Relaxed structures from a DFT study of Mn on Ga's site at the perfect basal screw dislocation in GaN (P63mc)

They can include metastable forms and reference structures, such as a clean host or a free molecule. Learned potentials proposed many of the starting structures, and made any amorphous part.

The defect in the dipole's cell (Ga287MnN288, charge +1, net moment 3 μB), relaxed in r2SCAN:
576
Lattice="16.6421 -15.5336 1.5917 16.5744 15.5336 -1.592 0 0 12.7345" pbc="T T T"
N 23.268 7.447 -0.674
Ga 10.365 8.081 -0.63
N 12.206 7.45 -0.477
Ga 21.428 8.096 -0.509
N 21.436 10.045 -0.492
Ga 12.208 10.67 -0.495
N 21.432 4.874 -0.394
Ga 12.22 5.498 -0.417
N 17.739 7.456 -0.405
Ga 15.898 8.09 -0.4
N 15.901 10.041 -0.406
Ga 17.74 10.679 -0.398
N 15.907 4.863 -0.312
Ga 17.741 5.507 -0.32
N 17.733 12.631 -0.326
Ga 15.896 13.264 -0.305
N 12.205 2.262 -0.183
Ga 21.401 2.925 -0.227
N 17.73 2.272 -0.133
Ga 15.895 2.913 -0.143
N 15.931 -0.32 0.138
Ga 17.758 0.325 0.114
N 21.455 -0.319 0.207
Ga 12.241 0.317 0.182
N 3.855 2.274 0.205
Ga 29.715 2.916 0.194
N 17.768 -2.905 0.324
Ga 15.929 -2.27 0.301
Ga 23.261 0.344 0.291
N 26.018 2.336 0.309
N 12.245 -2.921 0.392
Ga 21.461 -2.273 0.419
N 10.43 -0.325 0.379
Ga 10.413 -2.267 0.535
N 23.301 -2.89 0.624
Ga 7.609 2.903 0.561
N 7.612 4.853 0.609
N 10.403 -5.504 0.659
Ga 23.307 -4.851 0.652
Ga 26.028 5.505 0.672
N 27.012 -5.497 0.933
Ga 6.7 -4.847 0.943
N 9.43 7.443 0.947
Ga 24.195 8.095 0.897
N 6.691 -2.894 0.967
Ga 27.015 -2.263 1.043
N 24.208 4.865 1.012
Ga 9.443 5.489 0.963
Ga 24.176 2.931 1.103
N 20.501 7.461 1.098
Ga 13.135 8.085 1.121
N 13.137 10.037 1.101
Ga 20.504 10.682 1.115
N 28.847 -2.908 1.19
Ga 4.855 -2.27 1.175
N 27.017 -0.296 1.178
N 9.392 2.248 1.244
N 13.148 4.858 1.198
Ga 20.497 5.515 1.197
N 14.975 7.453 1.192
Ga 18.66 8.095 1.18
N 18.665 10.045 1.185
Ga 14.977 10.673 1.187
Ga 6.644 0.351 1.317
N 18.665 4.87 1.279
Ga 14.982 5.501 1.266
N 14.973 12.625 1.27
Ga 18.659 13.267 1.273
N 4.837 -0.319 1.388
N 32.529 -0.316 1.441
Ga 28.84 0.319 1.394
N 20.471 2.273 1.398
Ga 13.137 2.911 1.399
Ga 18.644 2.92 1.44
Ga 1.145 0.326 1.473
N 14.971 2.269 1.463
N 14.968 -13.264 1.707
Ga 18.676 -12.613 1.747
N 18.688 -0.318 1.732
Ga 15.001 0.32 1.712
Ga 20.509 0.335 1.749
N 13.176 -0.324 1.789
N 28.794 2.265 1.773
Ga 4.793 2.926 1.837
N 18.694 -10.663 1.91
Ga 15.014 -10.032 1.919
N 15.007 -2.912 1.908
Ga 18.69 -2.269 1.909
N 13.169 -10.679 1.99
Ga 20.533 -10.022 1.997
N 15.002 -8.085 1.992
Ga 18.692 -7.44 2.007
N 18.696 -5.49 1.999
Ga 15.007 -4.861 1.994
N 20.53 -2.903 2.01
Ga 13.17 -2.272 1.957
N 24.291 -0.305 2.02
Ga 9.445 0.32 1.962
N 6.588 2.242 2.023
Ga 26.99 2.943 1.98
N 20.531 -8.073 2.093
Ga 13.164 -7.45 2.064
N 13.168 -5.505 2.076
Ga 20.536 -4.857 2.071
N 9.46 -8.089 2.246
N 9.463 -2.907 2.169
Ga 24.245 -2.258 2.227
N 26.993 4.868 2.205
Ga 6.662 5.488 2.19
Ga 24.235 -7.45 2.298
N 24.242 -5.491 2.265
Ga 9.471 -4.854 2.264
N 7.633 -5.49 2.515
Ga 26.079 -4.857 2.511
Ga 7.64 -2.254 2.548
N 23.265 7.451 2.511
N 26.071 -2.899 2.595
N 10.389 4.85 2.595
Ga 23.258 5.506 2.614
Ga 10.365 8.08 2.552
N 12.206 7.45 2.705
Ga 21.426 8.098 2.676
N 21.435 10.048 2.692
Ga 12.211 10.664 2.689
N 3.922 -2.901 2.766
Ga 29.779 -2.275 2.81
N 7.686 -0.311 2.757
Ga 26.046 0.318 2.805
N 23.191 2.248 2.781
Ga 10.379 2.907 2.833
N 21.425 4.878 2.79
Ga 12.22 5.498 2.766
N 17.739 7.457 2.779
Ga 15.898 8.089 2.784
N 15.901 10.04 2.777
Ga 17.74 10.679 2.785
N 15.906 4.863 2.872
Ga 17.74 5.507 2.865
N 17.736 12.63 2.857
Ga 15.899 13.262 2.878
N 2.074 -0.315 3.039
N 29.777 -0.322 2.965
Ga 3.901 0.339 3.027
N 12.206 2.262 3.001
Ga 15.892 2.913 3.041
Ga 21.389 2.929 2.955
Ga 31.606 0.318 3.053
N 17.726 2.272 3.054
N 17.744 -13.26 3.313
Ga 15.914 -12.62 3.321
N 15.929 -0.32 3.322
Ga 17.756 0.325 3.298
N 21.446 -0.32 3.39
Ga 12.241 0.317 3.366
N 3.855 2.274 3.387
Ga 29.744 2.913 3.375
N 15.931 -10.672 3.496
Ga 17.771 -10.027 3.507
N 17.768 -2.905 3.508
Ga 15.928 -2.27 3.484
Ga 23.248 0.346 3.466
N 25.992 2.25 3.533
N 21.461 -10.657 3.59
Ga 12.253 -10.023 3.612
N 17.767 -8.078 3.592
Ga 15.928 -7.443 3.585
N 15.931 -5.495 3.588
Ga 17.77 -4.856 3.582
N 12.246 -2.92 3.575
Ga 21.459 -2.274 3.602
N 10.43 -0.324 3.563
N 12.237 -8.081 3.665
Ga 21.463 -7.444 3.7
N 21.468 -5.49 3.679
Ga 12.243 -4.865 3.676
Ga 10.413 -2.267 3.719
Ga 7.609 2.903 3.744
Ga 10.397 -7.444 3.825
N 10.402 -5.498 3.843
Ga 23.306 -4.852 3.835
N 23.298 -2.893 3.807
N 7.612 4.853 3.793
Ga 26.044 5.503 3.839
N 23.3 -8.09 3.868
N 27.012 -5.499 4.114
Ga 6.699 -4.843 4.128
Ga 9.443 5.488 4.146
N 9.43 7.442 4.13
Ga 24.199 8.095 4.081
N 6.69 -2.891 4.151
Ga 27.022 -2.275 4.229
Ga 24.208 2.91 4.244
N 24.218 4.856 4.186
N 20.501 7.462 4.283
Ga 13.136 8.082 4.304
N 13.14 10.032 4.285
Ga 20.504 10.682 4.3
N 28.854 -2.92 4.374
Ga 4.854 -2.269 4.358
N 27.037 -0.326 4.374
N 9.392 2.248 4.427
N 13.149 4.858 4.382
Ga 20.496 5.516 4.383
N 14.977 7.451 4.376
Ga 18.66 8.095 4.365
N 18.665 10.045 4.369
Ga 14.979 10.67 4.37
Ga 6.644 0.351 4.5
N 18.664 4.87 4.464
Ga 14.983 5.5 4.45
N 14.978 12.621 4.454
Ga 18.66 13.266 4.458
N 4.836 -0.318 4.571
N 32.536 -0.32 4.625
Ga 28.85 0.312 4.577
N 14.972 2.269 4.649
N 20.47 2.273 4.584
Ga 13.137 2.91 4.584
Ga 18.643 2.92 4.625
Ga 1.15 0.326 4.656
N 14.995 -13.266 4.899
Ga 18.675 -12.613 4.928
N 18.686 -0.318 4.917
Ga 15 0.32 4.897
Ga 20.506 0.336 4.934
N 13.176 -0.324 4.973
N 28.807 2.258 4.952
Ga 4.792 2.925 5.02
N 18.693 -10.663 5.092
Ga 15.015 -10.031 5.104
N 15.008 -2.911 5.092
Ga 13.17 -2.272 5.141
Ga 18.69 -2.269 5.093
Ga 9.445 0.32 5.146
Ga 26.987 2.908 5.133
N 13.177 -10.676 5.173
Ga 20.532 -10.023 5.18
N 15.005 -8.083 5.177
Ga 13.168 -7.444 5.25
Ga 18.692 -7.441 5.191
N 18.695 -5.49 5.183
Ga 15.008 -4.859 5.179
N 20.529 -2.904 5.195
N 24.296 -0.313 5.198
N 6.587 2.243 5.206
N 20.531 -8.074 5.276
N 13.17 -5.499 5.263
Ga 20.536 -4.858 5.254
N 9.461 -8.086 5.43
N 24.24 -5.495 5.448
Ga 9.471 -4.852 5.449
N 9.463 -2.905 5.353
Ga 24.247 -2.264 5.408
N 26.995 4.847 5.379
Ga 6.661 5.487 5.374
Ga 24.234 -7.452 5.482
N 7.633 -5.488 5.698
Ga 26.079 -4.865 5.693
Ga 7.64 -2.254 5.733
N 23.268 7.445 5.693
Ga 10.366 8.077 5.736
N 26.071 -2.911 5.777
N 10.388 4.85 5.779
Ga 23.267 5.496 5.787
N 7.686 -0.311 5.941
Ga 12.22 5.497 5.95
N 12.207 7.448 5.89
Ga 21.43 8.095 5.859
N 21.436 10.046 5.876
Ga 12.213 10.657 5.872
N 3.923 -2.901 5.95
Ga 29.784 -2.282 5.991
Ga 26.055 0.307 5.976
N 23.202 2.243 5.955
Ga 10.378 2.906 6.017
N 21.431 4.876 5.972
N 17.74 7.456 5.964
Ga 15.899 8.087 5.968
N 15.902 10.038 5.962
Ga 17.741 10.678 5.97
N 17.737 12.629 6.042
N 29.79 -0.33 6.148
Ga 21.402 2.927 6.133
N 15.908 4.862 6.057
Ga 17.742 5.506 6.05
Ga 15.9 13.26 6.061
N 2.076 -0.317 6.224
Ga 3.902 0.339 6.212
Ga 31.615 0.316 6.235
N 12.205 2.262 6.185
N 17.731 2.273 6.242
Ga 15.896 2.913 6.227
N 17.755 -13.262 6.499
Ga 15.928 -12.62 6.506
N 15.93 -0.32 6.507
Ga 17.757 0.325 6.484
Ga 29.752 2.909 6.544
N 21.45 -0.322 6.573
Ga 12.241 0.317 6.55
Ga 23.252 0.347 6.637
N 3.857 2.274 6.572
N 15.935 -10.672 6.681
Ga 17.773 -10.027 6.691
N 17.768 -2.905 6.693
Ga 15.929 -2.269 6.669
N 10.43 -0.324 6.747
N 26.001 2.24 6.729
N 21.46 -10.658 6.773
Ga 12.253 -10.032 6.79
N 12.238 -8.086 6.848
N 17.769 -8.078 6.776
Ga 15.931 -7.443 6.769
N 15.932 -5.495 6.773
Ga 17.771 -4.855 6.767
N 12.245 -2.919 6.76
Ga 21.46 -2.275 6.785
Ga 21.463 -7.445 6.883
N 21.468 -5.49 6.863
Ga 12.243 -4.864 6.861
Ga 10.413 -2.267 6.904
Ga 7.608 2.903 6.928
Ga 10.399 -7.446 7.007
N 10.403 -5.499 7.028
Ga 23.307 -4.854 7.018
N 23.299 -2.894 6.991
N 7.611 4.853 6.977
Ga 26.049 5.491 7.009
N 23.3 -8.091 7.052
N 27.013 -5.503 7.298
Ga 6.7 -4.844 7.312
N 6.691 -2.892 7.335
Ga 9.443 5.488 7.33
N 9.43 7.442 7.315
Ga 24.202 8.089 7.262
Ga 27.027 -2.292 7.404
Ga 24.222 2.907 7.413
N 24.223 4.852 7.366
Ga 4.854 -2.269 7.543
N 27.051 -0.342 7.543
N 20.504 7.459 7.466
Ga 13.136 8.081 7.489
Ga 18.662 8.094 7.548
N 13.14 10.031 7.471
Ga 20.506 10.68 7.484
N 28.859 -2.927 7.556
N 9.392 2.248 7.611
N 13.149 4.858 7.566
N 18.67 4.868 7.648
Ga 14.984 5.5 7.634
Ga 20.503 5.512 7.566
N 14.977 7.451 7.56
N 18.666 10.044 7.554
Ga 14.979 10.668 7.554
N 14.978 12.62 7.638
Ga 18.66 13.266 7.642
Ga 28.861 0.301 7.749
Ga 6.644 0.35 7.685
N 4.836 -0.319 7.756
N 32.538 -0.322 7.811
Ga 1.151 0.325 7.841
N 14.972 2.269 7.833
N 20.49 2.273 7.772
Ga 13.137 2.91 7.768
Ga 18.656 2.919 7.811
N 15.003 -13.269 8.082
Ga 18.678 -12.614 8.115
N 18.691 -0.317 8.101
Ga 15.001 0.32 8.081
Ga 20.514 0.334 8.118
N 28.822 2.247 8.125
N 13.176 -0.325 8.158
Ga 4.792 2.925 8.205
N 18.694 -10.664 8.277
Ga 15.016 -10.032 8.287
N 15.008 -2.912 8.276
Ga 13.17 -2.273 8.325
Ga 18.691 -2.269 8.277
Ga 9.445 0.32 8.329
Ga 27.015 2.899 8.294
N 13.179 -10.681 8.356
Ga 20.533 -10.023 8.364
N 15.006 -8.084 8.361
Ga 13.168 -7.448 8.431
Ga 18.693 -7.44 8.375
N 13.17 -5.503 8.447
N 18.696 -5.49 8.367
Ga 15.008 -4.86 8.363
Ga 20.537 -4.857 8.439
N 20.532 -2.902 8.379
N 24.305 -0.314 8.384
N 6.588 2.242 8.391
N 20.532 -8.073 8.461
N 9.463 -2.908 8.538
N 9.464 -8.095 8.613
N 24.24 -5.495 8.633
Ga 9.472 -4.856 8.633
Ga 24.249 -2.269 8.59
N 26.995 4.834 8.56
Ga 6.662 5.488 8.558
Ga 24.234 -7.453 8.665
N 7.634 -5.494 8.881
Ga 26.079 -4.869 8.876
Ga 7.641 -2.255 8.917
N 23.272 7.441 8.876
Ga 10.365 8.079 8.921
N 26.073 -2.914 8.958
N 10.388 4.851 8.963
Ga 23.272 5.491 8.967
Ga 21.432 8.093 9.043
N 3.923 -2.902 9.134
N 7.686 -0.312 9.125
Ga 26.072 0.267 9.129
Ga 12.22 5.498 9.134
N 12.207 7.45 9.074
N 17.74 7.455 9.147
N 15.901 10.039 9.147
N 21.438 10.044 9.06
Ga 12.213 10.658 9.057
Ga 29.784 -2.288 9.173
N 23.251 2.248 9.162
Ga 10.378 2.907 9.201
N 15.909 4.862 9.24
N 21.438 4.871 9.157
Ga 17.742 5.506 9.232
Ga 15.899 8.088 9.152
Ga 17.74 10.678 9.154
N 17.735 12.629 9.226
Ga 15.898 13.26 9.246
N 29.788 -0.334 9.329
Ga 21.425 2.924 9.322
N 2.076 -0.317 9.41
Ga 3.901 0.338 9.396
Ga 31.614 0.312 9.418
N 12.205 2.262 9.369
N 17.732 2.272 9.422
Ga 15.897 2.913 9.409
N 17.754 -13.262 9.685
Ga 15.927 -12.622 9.689
N 15.931 -0.32 9.69
Ga 12.24 0.317 9.734
Ga 17.759 0.325 9.667
Ga 29.748 2.903 9.714
N 21.46 -0.318 9.756
Ga 23.267 0.344 9.831
N 3.856 2.273 9.757
N 15.934 -10.675 9.866
Ga 17.773 -10.027 9.875
N 12.245 -2.923 9.944
N 17.769 -2.905 9.876
Ga 15.929 -2.27 9.852
N 10.43 -0.325 9.931
N 21.461 -10.658 9.958
Ga 12.254 -10.037 9.97
N 12.238 -8.093 10.031
N 17.768 -8.078 9.96
Ga 15.929 -7.444 9.953
N 15.931 -5.496 9.957
N 21.469 -5.489 10.047
Ga 12.242 -4.868 10.045
Ga 17.771 -4.856 9.95
Ga 21.463 -2.273 9.969
N 26.08 2.246 9.96
Ga 21.463 -7.444 10.067
Ga 10.413 -2.268 10.087
Ga 7.609 2.903 10.112
N 23.3 -8.091 10.237
Ga 10.399 -7.456 10.19
N 10.402 -5.507 10.213
Ga 23.308 -4.853 10.203
N 23.302 -2.892 10.176
N 7.612 4.853 10.161
Ga 26.045 5.468 10.189
Ga 24.203 8.082 10.446
N 27.012 -5.499 10.484
Ga 6.702 -4.848 10.495
N 6.691 -2.895 10.519
Ga 9.443 5.489 10.514
N 9.43 7.444 10.499
Ga 27.023 -2.301 10.588
N 24.22 4.853 10.557
N 20.503 7.458 10.648
N 28.857 -2.924 10.741
Ga 4.855 -2.271 10.726
N 27.039 -0.35 10.719
Ga 24.217 2.914 10.661
N 13.148 4.858 10.75
Ga 20.502 5.511 10.747
N 14.976 7.452 10.744
Ga 13.135 8.084 10.674
Ga 18.662 8.094 10.731
N 13.138 10.035 10.657
N 18.666 10.044 10.737
Ga 14.976 10.672 10.739
Ga 20.505 10.68 10.666
N 9.392 2.248 10.794
N 18.669 4.868 10.831
Ga 14.983 5.501 10.817
N 14.971 12.626 10.822
Ga 18.659 13.266 10.825
N 4.837 -0.32 10.939
Ga 28.846 0.286 10.921
Ga 6.644 0.351 10.868
N 20.487 2.272 10.948
N 32.533 -0.321 10.997
Ga 1.148 0.325 11.026
N 14.971 2.269 11.014
Ga 13.137 2.911 10.95
Ga 18.654 2.919 10.99
N 14.996 -13.272 11.269
Ga 18.677 -12.614 11.3
N 13.177 -0.325 11.34
N 18.693 -0.317 11.283
Ga 15.001 0.32 11.264
Ga 20.516 0.334 11.3
N 28.741 2.259 11.285
Ga 4.793 2.925 11.389
N 13.174 -10.691 11.541
N 18.694 -10.664 11.462
Ga 15.016 -10.034 11.471
Ga 20.533 -10.023 11.548
N 15.003 -8.087 11.545
Ga 15.007 -4.861 11.547
N 15.007 -2.913 11.46
Ga 13.17 -2.273 11.508
Ga 18.692 -2.269 11.46
Ga 9.445 0.32 11.513
Mn 26.961 2.894 11.516
N 20.532 -8.073 11.645
Ga 13.165 -7.453 11.615
Ga 18.693 -7.44 11.559
N 13.168 -5.508 11.632
N 18.697 -5.49 11.55
Ga 20.537 -4.856 11.622
N 20.532 -2.902 11.561
N 24.3 -0.303 11.57
N 6.588 2.242 11.575
N 9.463 -2.908 11.72
Ga 6.662 5.488 11.742
N 9.469 -8.117 11.801
Ga 24.234 -7.451 11.85
N 24.241 -5.492 11.817
Ga 9.472 -4.856 11.815
Ga 24.248 -2.262 11.776
N 26.967 4.789 11.782
N 7.637 -5.499 12.065
Ga 26.079 -4.863 12.064
N 26.071 -2.904 12.147
Ga 7.641 -2.255 12.099
N 10.389 4.851 12.147
Ga 23.264 5.502 12.156
N 3.922 -2.902 12.317
N 7.687 -0.312 12.308
Ga 26.065 0.296 12.303
N 23.216 2.248 12.348
Ga 29.777 -2.276 12.359
Ga 10.378 2.907 12.384
N 29.769 -0.313 12.513
N 2.075 -0.317 12.592
Ga 3.901 0.338 12.579
Ga 31.602 0.318 12.601
N 17.748 -13.262 12.869
Ga 15.92 -12.62 12.875
N 15.933 -10.674 13.049
N 21.461 -10.658 13.141
Ga 17.772 -10.027 13.059
N 17.767 -8.078 13.143
Ga 15.929 -7.444 13.136
N 15.931 -5.496 13.139
Ga 17.771 -4.856 13.133
Ga 12.257 -10.05 13.155
N 12.227 -8.107 13.214
N 21.469 -5.489 13.23
Ga 12.242 -4.865 13.227
Ga 21.464 -7.443 13.251
N 23.3 -8.09 13.42
Ga 10.394 -7.45 13.374
